compound  symmetry  method  electronic density of states near the Fermi level (within about 0.4 eV) [states/eV per atom]
LaRhP  I41md  PBEsol  0.580